Relaxed structures from a DFT study of these cases:
- a 2-atom Nb cluster on Pt(111)
- a single Nb adatom on Pt(111)
- a 3-atom Nb cluster on Pt(111)
- a 4-atom Nb cluster on Pt(111)
- a 5-atom Nb cluster on Pt(111)
- a 6-atom Nb cluster on Pt(111)

They can include metastable forms and reference structures, such as a clean host or a free molecule. Learned potentials proposed many of the starting structures, and made any amorphous part.

A slab (Nb4Pt64, net moment 0.7 μB), relaxed in RPBE with the first 32 atoms held:
68
Lattice="11.2939 0 0 5.6469 9.7808 0 0 0 25.7336" pbc="T T F"
Pt 1.412 0.815 2.034
Pt 4.235 0.815 2.034
Pt 7.059 0.815 2.034
Pt 9.883 0.815 2.034
Pt 2.824 3.26 2.034
Pt 5.647 3.26 2.034
Pt 8.471 3.26 2.034
Pt 11.294 3.26 2.034
Pt 4.235 5.705 2.034
Pt 7.059 5.705 2.034
Pt 9.883 5.705 2.034
Pt 12.706 5.705 2.034
Pt 5.647 8.15 2.034
Pt 8.471 8.15 2.034
Pt 11.294 8.15 2.034
Pt 14.117 8.15 2.034
Pt 2.824 1.631 4.339
Pt 5.647 1.631 4.339
Pt 8.471 1.631 4.339
Pt 11.294 1.631 4.339
Pt 4.235 4.076 4.339
Pt 7.059 4.076 4.339
Pt 9.883 4.076 4.339
Pt 12.706 4.076 4.339
Pt 5.647 6.521 4.339
Pt 8.471 6.521 4.339
Pt 11.294 6.521 4.339
Pt 14.117 6.521 4.339
Pt 7.059 8.966 4.339
Pt 9.883 8.966 4.339
Pt 12.706 8.966 4.339
Pt 15.529 8.966 4.339
Pt 2.817 0.009 6.629
Pt 5.649 0.002 6.641
Pt 8.466 0.006 6.648
Pt 1.412 2.441 6.638
Pt 4.239 2.441 6.645
Pt 7.061 2.439 6.648
Pt 9.887 2.449 6.625
Pt 2.836 4.898 6.611
Pt 5.662 4.893 6.641
Pt 11.29 4.894 6.638
Pt 4.245 7.347 6.641
Pt 7.045 7.329 6.644
Pt 9.887 7.327 6.629
Pt 12.703 7.342 6.645
Pt 0.003 0.003 6.654
Pt 8.474 4.892 6.654
Pt 8.474 8.154 8.886
Pt 4.203 0.903 8.999
Pt 9.864 0.861 8.994
Pt 8.5 3.222 8.994
Pt 2.812 3.306 8.964
Pt 5.638 3.262 8.991
Pt 11.302 3.266 8.987
Pt 4.247 5.713 8.975
Pt 12.739 5.675 8.964
Pt 11.354 8.083 9
Pt 14.115 8.143 8.991
Pt 7.097 0.837 9.057
Pt 1.355 0.887 9.075
Pt 7.092 5.554 9.053
Pt 9.916 5.622 9.074
Pt 5.532 8.256 9.051
Nb 6.93 7.262 10.819
Nb 11.18 9.72 10.951
Nb 9.758 7.39 11.115
Nb 8.457 9.647 11.117

A slab (Nb4Pt64, net moment 0.3 μB), relaxed in PBEsol with the first 32 atoms held:
68
Lattice="11.0829 0 0 5.5415 9.5981 0 0 0 25.2529" pbc="T T F"
Pt 1.386 0.799 1.996
Pt 4.156 0.799 1.996
Pt 6.927 0.799 1.996
Pt 9.698 0.799 1.996
Pt 2.771 3.199 1.996
Pt 5.542 3.199 1.996
Pt 8.312 3.199 1.996
Pt 11.083 3.199 1.996
Pt 4.156 5.599 1.996
Pt 6.927 5.599 1.996
Pt 9.698 5.599 1.996
Pt 12.469 5.599 1.996
Pt 5.542 7.998 1.996
Pt 8.312 7.998 1.996
Pt 11.083 7.998 1.996
Pt 13.853 7.998 1.996
Pt 2.771 1.6 4.258
Pt 5.542 1.6 4.258
Pt 8.312 1.6 4.258
Pt 11.083 1.6 4.258
Pt 4.156 4 4.258
Pt 6.927 4 4.258
Pt 9.698 4 4.258
Pt 12.469 4 4.258
Pt 5.542 6.399 4.258
Pt 8.312 6.399 4.258
Pt 11.083 6.399 4.258
Pt 13.853 6.399 4.258
Pt 6.927 8.799 4.258
Pt 9.698 8.799 4.258
Pt 12.469 8.799 4.258
Pt 15.239 8.799 4.258
Pt 2.764 0.012 6.501
Pt 5.545 0.003 6.517
Pt 8.309 0.005 6.524
Pt 11.083 0.002 6.525
Pt 1.387 2.399 6.515
Pt 4.16 2.4 6.52
Pt 6.929 2.395 6.524
Pt 9.703 2.403 6.503
Pt 2.782 4.806 6.493
Pt 5.553 4.8 6.519
Pt 8.314 4.799 6.525
Pt 11.083 4.801 6.515
Pt 4.162 7.209 6.519
Pt 6.91 7.189 6.52
Pt 9.704 7.188 6.501
Pt 12.47 7.202 6.52
Pt 8.324 8.006 8.707
Pt 9.685 0.839 8.818
Pt 4.126 0.883 8.816
Pt 2.761 3.24 8.796
Pt 5.536 3.201 8.822
Pt 8.339 3.17 8.818
Pt 11.091 3.205 8.813
Pt 4.166 5.605 8.805
Pt 12.499 5.571 8.796
Pt 11.139 7.932 8.816
Pt 13.852 7.994 8.822
Pt 6.973 0.827 8.866
Pt 1.325 0.863 8.88
Pt 6.952 5.472 8.87
Pt 9.722 5.516 8.88
Pt 5.444 8.085 8.87
Nb 6.831 7.144 10.656
Nb 10.989 9.544 10.752
Nb 9.593 7.239 10.905
Nb 8.294 9.488 10.905

A slab (Nb4Pt64), relaxed in RPBE with the first 32 atoms held:
68
Lattice="11.2939 0 0 5.6469 9.7808 0 0 0 25.7336" pbc="T T F"
Pt 1.412 0.815 2.034
Pt 4.235 0.815 2.034
Pt 7.059 0.815 2.034
Pt 9.883 0.815 2.034
Pt 2.824 3.26 2.034
Pt 5.647 3.26 2.034
Pt 8.471 3.26 2.034
Pt 11.294 3.26 2.034
Pt 4.235 5.705 2.034
Pt 7.059 5.705 2.034
Pt 9.883 5.705 2.034
Pt 12.706 5.705 2.034
Pt 5.647 8.15 2.034
Pt 8.471 8.15 2.034
Pt 11.294 8.15 2.034
Pt 14.117 8.15 2.034
Pt 2.824 1.631 4.339
Pt 5.647 1.631 4.339
Pt 8.471 1.631 4.339
Pt 11.294 1.631 4.339
Pt 4.235 4.076 4.339
Pt 7.059 4.076 4.339
Pt 9.883 4.076 4.339
Pt 12.706 4.076 4.339
Pt 5.647 6.521 4.339
Pt 8.471 6.521 4.339
Pt 11.294 6.521 4.339
Pt 14.117 6.521 4.339
Pt 7.059 8.966 4.339
Pt 9.883 8.966 4.339
Pt 12.706 8.966 4.339
Pt 15.529 8.966 4.339
Pt 4.23 2.443 6.619
Pt 7.059 2.439 6.598
Pt 9.887 2.443 6.619
Pt 12.706 2.455 6.622
Pt 5.641 4.894 6.598
Pt 8.476 4.894 6.598
Pt 7.059 7.342 6.619
Pt 8.479 9.777 6.622
Pt 16.933 9.777 6.622
Pt 11.309 4.911 6.661
Pt 14.102 4.911 6.661
Pt 9.907 7.339 6.66
Pt 12.706 7.336 6.685
Pt 15.504 7.339 6.66
Pt 11.304 9.758 6.66
Pt 14.108 9.758 6.66
Pt 1.412 0.816 8.942
Pt 4.217 0.845 8.963
Pt 9.9 0.844 8.963
Pt 7.059 0.946 8.994
Pt 2.839 3.231 8.963
Pt 11.278 3.231 8.963
Pt 5.657 3.267 8.954
Pt 8.46 3.267 8.954
Pt 4.348 5.641 8.996
Pt 9.769 5.641 8.995
Pt 7.059 5.694 8.954
Pt 5.681 8.153 8.963
Pt 8.437 8.153 8.963
Pt 12.706 5.616 9.111
Pt 11.216 8.197 9.11
Pt 14.196 8.196 9.111
Nb 11.188 6.461 11.001
Nb 14.223 6.461 11.002
Nb 12.706 9.089 11
Nb 12.705 7.339 12.822

A slab (Nb4Pt64), relaxed in PBEsol with the first 32 atoms held:
68
Lattice="11.0829 0 0 5.5415 9.5981 0 0 0 25.2529" pbc="T T F"
Pt 1.386 0.799 1.996
Pt 4.156 0.799 1.996
Pt 6.927 0.799 1.996
Pt 9.698 0.799 1.996
Pt 2.771 3.199 1.996
Pt 5.542 3.199 1.996
Pt 8.312 3.199 1.996
Pt 11.083 3.199 1.996
Pt 4.156 5.599 1.996
Pt 6.927 5.599 1.996
Pt 9.698 5.599 1.996
Pt 12.469 5.599 1.996
Pt 5.542 7.998 1.996
Pt 8.312 7.998 1.996
Pt 11.083 7.998 1.996
Pt 13.853 7.998 1.996
Pt 2.771 1.6 4.258
Pt 5.542 1.6 4.258
Pt 8.312 1.6 4.258
Pt 11.083 1.6 4.258
Pt 4.156 4 4.258
Pt 6.927 4 4.258
Pt 9.698 4 4.258
Pt 12.469 4 4.258
Pt 5.542 6.399 4.258
Pt 8.312 6.399 4.258
Pt 11.083 6.399 4.258
Pt 13.853 6.399 4.258
Pt 6.927 8.799 4.258
Pt 9.698 8.799 4.258
Pt 12.469 8.799 4.258
Pt 15.239 8.799 4.258
Pt 4.151 2.397 6.5
Pt 6.927 2.398 6.476
Pt 9.703 2.397 6.5
Pt 12.468 2.407 6.503
Pt 5.54 4.801 6.476
Pt 8.314 4.801 6.476
Pt 11.096 4.815 6.531
Pt 13.841 4.814 6.531
Pt 6.927 7.205 6.5
Pt 9.717 7.203 6.531
Pt 15.22 7.203 6.531
Pt 8.318 9.595 6.503
Pt 11.089 9.58 6.531
Pt 13.847 9.58 6.531
Pt 16.618 9.595 6.503
Pt 12.468 7.199 6.557
Pt 1.385 0.801 8.778
Pt 4.138 0.826 8.797
Pt 9.715 0.826 8.797
Pt 6.927 0.92 8.801
Pt 2.784 3.172 8.797
Pt 5.55 3.205 8.783
Pt 8.304 3.205 8.783
Pt 11.07 3.172 8.797
Pt 4.259 5.54 8.801
Pt 9.595 5.54 8.801
Pt 6.927 5.591 8.783
Pt 5.572 8.002 8.797
Pt 8.281 8.002 8.797
Pt 12.468 5.52 8.918
Pt 11.014 8.04 8.919
Pt 13.923 8.04 8.919
Nb 10.964 6.331 10.795
Nb 13.973 6.331 10.795
Nb 12.469 8.936 10.796
Nb 12.469 7.199 12.563

A slab (Nb5Pt64, net moment 2.7 μB), relaxed in r2SCAN+rVV10 with the first 32 atoms held:
69
Lattice="11.1036 0 0 5.5518 9.616 0 0 0 25.3" pbc="T T F"
Pt 1.388 0.801 2
Pt 4.164 0.801 2
Pt 6.94 0.801 2
Pt 9.716 0.801 2
Pt 2.776 3.205 2
Pt 5.552 3.205 2
Pt 8.328 3.205 2
Pt 11.104 3.205 2
Pt 4.164 5.609 2
Pt 6.94 5.609 2
Pt 9.716 5.609 2
Pt 12.492 5.609 2
Pt 5.552 8.013 2
Pt 8.328 8.013 2
Pt 11.104 8.013 2
Pt 13.879 8.013 2
Pt 2.776 1.603 4.266
Pt 5.552 1.603 4.266
Pt 8.328 1.603 4.266
Pt 11.104 1.603 4.266
Pt 4.164 4.007 4.266
Pt 6.94 4.007 4.266
Pt 9.716 4.007 4.266
Pt 12.492 4.007 4.266
Pt 5.552 6.411 4.266
Pt 8.328 6.411 4.266
Pt 11.104 6.411 4.266
Pt 13.879 6.411 4.266
Pt 6.94 8.815 4.266
Pt 9.716 8.815 4.266
Pt 12.492 8.815 4.266
Pt 15.267 8.815 4.266
Pt 2.771 0.001 6.536
Pt 5.541 0.001 6.537
Pt 1.386 2.401 6.536
Pt 6.928 2.403 6.537
Pt 9.713 2.392 6.528
Pt 2.771 4.799 6.537
Pt 5.544 4.8 6.537
Pt 8.325 4.807 6.502
Pt 11.109 4.808 6.548
Pt 6.928 7.217 6.528
Pt 9.718 7.217 6.548
Pt 12.48 7.206 6.54
Pt 15.265 7.213 6.528
Pt 13.878 9.614 6.529
Pt 16.648 9.613 6.538
Pt 4.158 2.401 6.555
Pt 6.966 0.897 8.826
Pt 8.333 3.237 8.834
Pt 11.07 3.182 8.848
Pt 4.259 5.585 8.827
Pt 6.969 5.599 8.834
Pt 9.661 5.579 8.839
Pt 8.29 7.997 8.848
Pt 13.852 7.998 8.81
Pt 1.368 0.791 8.865
Pt 4.084 0.818 8.892
Pt 9.775 0.834 8.911
Pt 2.75 3.129 8.892
Pt 5.549 3.204 8.92
Pt 12.412 5.54 8.897
Pt 5.609 8.05 8.911
Pt 11.003 7.98 8.897
Nb 5.62 0.08 10.769
Nb 2.878 4.828 10.769
Nb 15.288 7.296 10.924
Nb 13.961 9.593 10.924
Nb 12.491 7.212 10.963

A slab (Nb5Pt64, net moment 2.5 μB), relaxed in r2SCAN+rVV10 with the first 32 atoms held:
69
Lattice="11.1036 0 0 5.5518 9.616 0 0 0 25.3" pbc="T T F"
Pt 1.388 0.801 2
Pt 4.164 0.801 2
Pt 6.94 0.801 2
Pt 9.716 0.801 2
Pt 2.776 3.205 2
Pt 5.552 3.205 2
Pt 8.328 3.205 2
Pt 11.104 3.205 2
Pt 4.164 5.609 2
Pt 6.94 5.609 2
Pt 9.716 5.609 2
Pt 12.492 5.609 2
Pt 5.552 8.013 2
Pt 8.328 8.013 2
Pt 11.104 8.013 2
Pt 13.879 8.013 2
Pt 2.776 1.603 4.266
Pt 5.552 1.603 4.266
Pt 8.328 1.603 4.266
Pt 11.104 1.603 4.266
Pt 4.164 4.007 4.266
Pt 6.94 4.007 4.266
Pt 9.716 4.007 4.266
Pt 12.492 4.007 4.266
Pt 5.552 6.411 4.266
Pt 8.328 6.411 4.266
Pt 11.104 6.411 4.266
Pt 13.879 6.411 4.266
Pt 6.94 8.815 4.266
Pt 9.716 8.815 4.266
Pt 12.492 8.815 4.266
Pt 15.267 8.815 4.266
Pt 2.764 0.004 6.51
Pt 5.545 0.002 6.539
Pt 8.313 0.009 6.544
Pt 11.077 0.016 6.533
Pt 4.138 2.416 6.519
Pt 6.931 2.41 6.509
Pt 9.702 2.413 6.544
Pt 12.479 2.422 6.546
Pt 5.529 4.826 6.519
Pt 8.324 4.814 6.539
Pt 11.091 4.818 6.544
Pt 6.931 7.221 6.51
Pt 12.478 7.22 6.545
Pt 15.247 7.215 6.546
Pt 13.867 4.816 6.551
Pt 9.72 7.21 6.575
Pt 1.374 0.789 8.824
Pt 4.119 0.836 8.817
Pt 5.518 3.225 8.82
Pt 6.889 5.632 8.816
Pt 5.558 8.033 8.825
Pt 8.267 8.05 8.825
Pt 9.693 0.815 8.894
Pt 6.892 0.881 8.905
Pt 2.805 3.188 8.929
Pt 8.235 3.208 8.906
Pt 11.111 3.15 8.862
Pt 4.195 5.593 8.929
Pt 12.441 5.642 8.851
Pt 13.935 8.035 8.865
Pt 11.026 8.082 8.95
Pt 9.62 5.644 8.95
Nb 9.766 3.902 10.816
Nb 12.605 8.828 10.816
Nb 12.567 4.042 10.969
Nb 13.892 6.334 10.966
Nb 11.101 6.415 11.015

A slab (Nb5Pt64, net moment 3.1 μB), relaxed in r2SCAN+rVV10 with the first 32 atoms held:
69
Lattice="11.1036 0 0 5.5518 9.616 0 0 0 25.3" pbc="T T F"
Pt 1.388 0.801 2
Pt 4.164 0.801 2
Pt 6.94 0.801 2
Pt 9.716 0.801 2
Pt 2.776 3.205 2
Pt 5.552 3.205 2
Pt 8.328 3.205 2
Pt 11.104 3.205 2
Pt 4.164 5.609 2
Pt 6.94 5.609 2
Pt 9.716 5.609 2
Pt 12.492 5.609 2
Pt 5.552 8.013 2
Pt 8.328 8.013 2
Pt 11.104 8.013 2
Pt 13.879 8.013 2
Pt 2.776 1.603 4.266
Pt 5.552 1.603 4.266
Pt 8.328 1.603 4.266
Pt 11.104 1.603 4.266
Pt 4.164 4.007 4.266
Pt 6.94 4.007 4.266
Pt 9.716 4.007 4.266
Pt 12.492 4.007 4.266
Pt 5.552 6.411 4.266
Pt 8.328 6.411 4.266
Pt 11.104 6.411 4.266
Pt 13.879 6.411 4.266
Pt 6.94 8.815 4.266
Pt 9.716 8.815 4.266
Pt 12.492 8.815 4.266
Pt 15.267 8.815 4.266
Pt 11.093 0.008 6.51
Pt 4.16 2.408 6.521
Pt 6.947 2.404 6.527
Pt 9.72 2.414 6.528
Pt 5.548 4.83 6.523
Pt 8.32 4.813 6.537
Pt 11.108 4.807 6.528
Pt 6.948 7.21 6.546
Pt 9.707 7.219 6.537
Pt 12.487 7.205 6.527
Pt 15.258 7.219 6.51
Pt 8.308 9.611 6.523
Pt 11.109 9.612 6.527
Pt 8.307 0.013 6.556
Pt 1.403 2.409 6.563
Pt 2.781 4.795 6.564
Pt 4.112 0.796 8.774
Pt 9.731 0.796 8.844
Pt 11.096 3.215 8.848
Pt 5.536 3.257 8.775
Pt 9.712 5.613 8.836
Pt 12.484 5.613 8.847
Pt 5.546 8.02 8.826
Pt 13.895 8.006 8.843
Pt 1.304 0.77 8.892
Pt 6.999 0.771 8.929
Pt 8.41 3.25 8.864
Pt 6.951 5.633 8.897
Pt 4.154 5.7 8.893
Pt 11.11 7.92 8.859
Pt 8.319 8 8.901
Pt 2.711 3.245 8.999
Nb 6.893 2.554 10.81
Nb 10.951 9.578 10.802
Nb 2.805 1.456 10.872
Nb 4.306 4.055 10.87
Nb 4.865 1.996 12.307

A slab (Nb5Pt64, net moment 3 μB), relaxed in r2SCAN+rVV10 with the first 32 atoms held:
69
Lattice="11.1036 0 0 5.5518 9.616 0 0 0 25.3" pbc="T T F"
Pt 1.388 0.801 2
Pt 4.164 0.801 2
Pt 6.94 0.801 2
Pt 9.716 0.801 2
Pt 2.776 3.205 2
Pt 5.552 3.205 2
Pt 8.328 3.205 2
Pt 11.104 3.205 2
Pt 4.164 5.609 2
Pt 6.94 5.609 2
Pt 9.716 5.609 2
Pt 12.492 5.609 2
Pt 5.552 8.013 2
Pt 8.328 8.013 2
Pt 11.104 8.013 2
Pt 13.879 8.013 2
Pt 2.776 1.603 4.266
Pt 5.552 1.603 4.266
Pt 8.328 1.603 4.266
Pt 11.104 1.603 4.266
Pt 4.164 4.007 4.266
Pt 6.94 4.007 4.266
Pt 9.716 4.007 4.266
Pt 12.492 4.007 4.266
Pt 5.552 6.411 4.266
Pt 8.328 6.411 4.266
Pt 11.104 6.411 4.266
Pt 13.879 6.411 4.266
Pt 6.94 8.815 4.266
Pt 9.716 8.815 4.266
Pt 12.492 8.815 4.266
Pt 15.267 8.815 4.266
Pt 2.776 0.01 6.547
Pt 1.387 2.395 6.537
Pt 4.164 2.394 6.537
Pt 6.937 2.411 6.527
Pt 9.718 2.412 6.527
Pt 5.542 4.808 6.527
Pt 11.114 4.808 6.528
Pt 13.88 4.813 6.528
Pt 6.94 7.202 6.51
Pt 9.716 7.201 6.51
Pt 5.567 9.603 6.524
Pt 11.088 9.603 6.523
Pt 13.88 9.611 6.521
Pt 8.327 4.785 6.555
Pt 12.501 7.224 6.563
Pt 15.258 7.224 6.563
Pt 6.907 0.761 8.775
Pt 9.749 0.764 8.776
Pt 2.775 3.202 8.836
Pt 4.161 5.603 8.847
Pt 6.938 5.629 8.841
Pt 9.716 5.628 8.843
Pt 12.494 5.601 8.848
Pt 8.328 8.008 8.826
Pt 1.41 0.802 8.9
Pt 4.146 0.803 8.904
Pt 5.471 3.26 8.86
Pt 8.325 3.273 8.929
Pt 11.181 3.259 8.862
Pt 5.623 7.961 8.893
Pt 11.032 7.959 8.892
Pt 13.878 7.94 8.999
Nb 6.824 2.288 10.804
Nb 9.822 2.292 10.806
Nb 12.377 8.915 10.873
Nb 15.379 8.915 10.869
Nb 8.323 0.816 12.308

A slab (Nb5Pt64), relaxed in RPBE with the first 32 atoms held:
69
Lattice="11.2939 0 0 5.6469 9.7808 0 0 0 25.7336" pbc="T T F"
Pt 1.412 0.815 2.034
Pt 4.235 0.815 2.034
Pt 7.059 0.815 2.034
Pt 9.883 0.815 2.034
Pt 2.824 3.26 2.034
Pt 5.647 3.26 2.034
Pt 8.471 3.26 2.034
Pt 11.294 3.26 2.034
Pt 4.235 5.705 2.034
Pt 7.059 5.705 2.034
Pt 9.883 5.705 2.034
Pt 12.706 5.705 2.034
Pt 5.647 8.15 2.034
Pt 8.471 8.15 2.034
Pt 11.294 8.15 2.034
Pt 14.117 8.15 2.034
Pt 2.824 1.631 4.339
Pt 5.647 1.631 4.339
Pt 8.471 1.631 4.339
Pt 11.294 1.631 4.339
Pt 4.235 4.076 4.339
Pt 7.059 4.076 4.339
Pt 9.883 4.076 4.339
Pt 12.706 4.076 4.339
Pt 5.647 6.521 4.339
Pt 8.471 6.521 4.339
Pt 11.294 6.521 4.339
Pt 14.117 6.521 4.339
Pt 7.059 8.966 4.339
Pt 9.883 8.966 4.339
Pt 12.706 8.966 4.339
Pt 15.529 8.966 4.339
Pt 8.473 0.005 6.63
Pt 7.05 2.438 6.644
Pt 9.886 2.433 6.636
Pt 5.636 4.887 6.644
Pt 8.465 4.888 6.603
Pt 4.24 7.337 6.63
Pt 7.05 7.346 6.636
Pt 12.693 7.329 6.647
Pt 16.936 9.779 6.647
Pt 2.825 0.004 6.651
Pt 1.416 2.445 6.651
Pt 4.226 2.441 6.664
Pt 11.301 4.891 6.653
Pt 14.111 4.885 6.654
Pt 9.885 7.342 6.653
Pt 11.286 9.779 6.654
Pt 14.097 8.14 8.913
Pt 1.395 0.806 9.011
Pt 7.101 0.915 8.982
Pt 11.264 3.24 8.993
Pt 5.66 3.269 9.025
Pt 8.483 3.294 8.974
Pt 4.343 5.694 8.981
Pt 7.094 5.701 8.974
Pt 9.815 5.667 8.973
Pt 8.438 8.137 8.993
Pt 4.155 0.84 9.061
Pt 9.954 0.857 9.069
Pt 2.804 3.179 9.06
Pt 12.589 5.659 9.06
Pt 11.195 8.073 9.06
Pt 5.719 8.193 9.069
Nb 14.131 4.945 10.87
Nb 11.347 9.765 10.871
Nb 15.497 7.41 11.083
Nb 14.165 9.717 11.084
Nb 12.842 7.415 11.278

A slab (Nb5Pt64), relaxed in PBEsol with the first 32 atoms held:
69
Lattice="11.0829 0 0 5.5415 9.5981 0 0 0 25.2529" pbc="T T F"
Pt 1.386 0.799 1.996
Pt 4.156 0.799 1.996
Pt 6.927 0.799 1.996
Pt 9.698 0.799 1.996
Pt 2.771 3.199 1.996
Pt 5.542 3.199 1.996
Pt 8.312 3.199 1.996
Pt 11.083 3.199 1.996
Pt 4.156 5.599 1.996
Pt 6.927 5.599 1.996
Pt 9.698 5.599 1.996
Pt 12.469 5.599 1.996
Pt 5.542 7.998 1.996
Pt 8.312 7.998 1.996
Pt 11.083 7.998 1.996
Pt 13.853 7.998 1.996
Pt 2.771 1.6 4.258
Pt 5.542 1.6 4.258
Pt 8.312 1.6 4.258
Pt 11.083 1.6 4.258
Pt 4.156 4 4.258
Pt 6.927 4 4.258
Pt 9.698 4 4.258
Pt 12.469 4 4.258
Pt 5.542 6.399 4.258
Pt 8.312 6.399 4.258
Pt 11.083 6.399 4.258
Pt 13.853 6.399 4.258
Pt 6.927 8.799 4.258
Pt 9.698 8.799 4.258
Pt 12.469 8.799 4.258
Pt 15.239 8.799 4.258
Pt 0.002 0.001 6.52
Pt 2.776 0.006 6.528
Pt 5.538 0.002 6.526
Pt 8.319 0.008 6.506
Pt 1.393 2.402 6.528
Pt 4.153 2.398 6.54
Pt 6.922 2.396 6.52
Pt 9.703 2.392 6.514
Pt 2.77 4.796 6.526
Pt 5.536 4.798 6.521
Pt 8.307 4.797 6.486
Pt 11.085 4.797 6.522
Pt 4.166 7.202 6.506
Pt 6.923 7.208 6.514
Pt 9.697 7.202 6.522
Pt 12.458 7.193 6.516
Pt 13.832 7.987 8.741
Pt 1.381 0.798 8.834
Pt 6.965 0.89 8.808
Pt 8.329 3.23 8.805
Pt 11.065 3.183 8.823
Pt 4.253 5.588 8.808
Pt 6.961 5.599 8.805
Pt 9.642 5.567 8.804
Pt 8.288 7.993 8.823
Pt 4.096 0.827 8.879
Pt 9.769 0.839 8.874
Pt 2.764 3.135 8.878
Pt 5.559 3.211 8.85
Pt 12.367 5.553 8.853
Pt 10.991 7.935 8.853
Pt 5.611 8.042 8.874
Nb 13.85 4.878 10.711
Nb 11.149 9.557 10.711
Nb 15.213 7.278 10.88
Nb 13.908 9.538 10.88
Nb 12.548 7.246 11.044

A slab (Nb5Pt64, net moment 0.9 μB), relaxed in RPBE with the first 32 atoms held:
69
Lattice="11.2939 0 0 5.6469 9.7808 0 0 0 25.7336" pbc="T T F"
Pt 1.412 0.815 2.034
Pt 4.235 0.815 2.034
Pt 7.059 0.815 2.034
Pt 9.883 0.815 2.034
Pt 2.824 3.26 2.034
Pt 5.647 3.26 2.034
Pt 8.471 3.26 2.034
Pt 11.294 3.26 2.034
Pt 4.235 5.705 2.034
Pt 7.059 5.705 2.034
Pt 9.883 5.705 2.034
Pt 12.706 5.705 2.034
Pt 5.647 8.15 2.034
Pt 8.471 8.15 2.034
Pt 11.294 8.15 2.034
Pt 14.117 8.15 2.034
Pt 2.824 1.631 4.339
Pt 5.647 1.631 4.339
Pt 8.471 1.631 4.339
Pt 11.294 1.631 4.339
Pt 4.235 4.076 4.339
Pt 7.059 4.076 4.339
Pt 9.883 4.076 4.339
Pt 12.706 4.076 4.339
Pt 5.647 6.521 4.339
Pt 8.471 6.521 4.339
Pt 11.294 6.521 4.339
Pt 14.117 6.521 4.339
Pt 7.059 8.966 4.339
Pt 9.883 8.966 4.339
Pt 12.706 8.966 4.339
Pt 15.529 8.966 4.339
Pt 11.286 0.008 6.619
Pt 7.062 2.443 6.639
Pt 4.229 2.45 6.629
Pt 9.882 2.454 6.634
Pt 5.639 4.91 6.631
Pt 8.456 4.895 6.647
Pt 11.293 4.891 6.631
Pt 9.872 7.347 6.647
Pt 12.699 7.331 6.634
Pt 15.52 7.339 6.618
Pt 8.45 9.779 6.631
Pt 11.298 9.779 6.639
Pt 8.446 0.014 6.665
Pt 1.428 2.45 6.678
Pt 2.828 4.875 6.678
Pt 7.067 7.332 6.659
Pt 4.168 0.823 8.92
Pt 5.61 3.316 8.922
Pt 9.9 0.807 8.98
Pt 8.552 3.308 9.018
Pt 11.272 3.274 8.981
Pt 9.867 5.714 8.978
Pt 12.684 5.717 8.981
Pt 11.295 8.055 9.016
Pt 14.134 8.14 8.98
Pt 5.639 8.156 8.971
Pt 1.316 0.786 9.063
Pt 7.129 0.774 9.094
Pt 7.059 5.725 9.052
Pt 4.214 5.803 9.062
Pt 8.456 8.144 9.054
Pt 2.728 3.315 9.188
Nb 6.989 2.59 10.947
Nb 11.131 9.765 10.943
Nb 2.871 1.49 11.032
Nb 4.379 4.104 11.03
Nb 4.953 2.03 12.519

A slab (Nb5Pt64, net moment 0.6 μB), relaxed in PBEsol with the first 32 atoms held:
69
Lattice="11.0829 0 0 5.5415 9.5981 0 0 0 25.2529" pbc="T T F"
Pt 1.386 0.799 1.996
Pt 4.156 0.799 1.996
Pt 6.927 0.799 1.996
Pt 9.698 0.799 1.996
Pt 2.771 3.199 1.996
Pt 5.542 3.199 1.996
Pt 8.312 3.199 1.996
Pt 11.083 3.199 1.996
Pt 4.156 5.599 1.996
Pt 6.927 5.599 1.996
Pt 9.698 5.599 1.996
Pt 12.469 5.599 1.996
Pt 5.542 7.998 1.996
Pt 8.312 7.998 1.996
Pt 11.083 7.998 1.996
Pt 13.853 7.998 1.996
Pt 2.771 1.6 4.258
Pt 5.542 1.6 4.258
Pt 8.312 1.6 4.258
Pt 11.083 1.6 4.258
Pt 4.156 4 4.258
Pt 6.927 4 4.258
Pt 9.698 4 4.258
Pt 12.469 4 4.258
Pt 5.542 6.399 4.258
Pt 8.312 6.399 4.258
Pt 11.083 6.399 4.258
Pt 13.853 6.399 4.258
Pt 6.927 8.799 4.258
Pt 9.698 8.799 4.258
Pt 12.469 8.799 4.258
Pt 15.239 8.799 4.258
Pt 8.293 0.011 6.535
Pt 11.072 0.005 6.497
Pt 1.395 2.405 6.546
Pt 4.144 2.407 6.5
Pt 6.931 2.397 6.511
Pt 9.699 2.408 6.511
Pt 2.771 4.789 6.546
Pt 5.535 4.821 6.509
Pt 8.296 4.805 6.522
Pt 11.078 4.802 6.511
Pt 6.934 7.195 6.539
Pt 9.684 7.209 6.522
Pt 12.462 7.193 6.511
Pt 15.229 7.206 6.496
Pt 8.29 9.593 6.509
Pt 11.087 9.595 6.511
Pt 4.1 0.813 8.744
Pt 5.503 3.24 8.744
Pt 9.706 0.796 8.81
Pt 8.385 3.245 8.828
Pt 11.061 3.216 8.815
Pt 9.676 5.611 8.806
Pt 12.443 5.608 8.815
Pt 11.08 7.91 8.828
Pt 5.531 8.005 8.797
Pt 13.861 7.992 8.81
Pt 1.296 0.778 8.864
Pt 6.982 0.767 8.901
Pt 6.918 5.611 8.881
Pt 4.131 5.687 8.863
Pt 8.298 8 8.882
Pt 2.68 3.251 8.984
Nb 2.803 1.455 10.831
Nb 6.874 2.549 10.758
Nb 4.296 4.044 10.828
Nb 10.926 9.564 10.755
Nb 4.854 1.995 12.26
